According to r²SCAN, a Zn atom (bonded to 4 O; 3.60 Å from the defect) at an O vacancy (charge 0; the missing O was bonded to 1 In and 2 Ga; nearest metals Ga at 1.4 Å, Ga at 1.7 Å, In at 2.3 Å, Ga at 3.5 Å and Zn at 3.6 Å) in amorphous oxide with a metal composition of In:Ga:Zn = 2:3:1 (remark: such values missed their lab check; a learned potential made the glass) has a quadrupole coupling C_Q of ⁶⁷Zn of 19.0 MHz and a field-gradient asymmetry η of 0.22.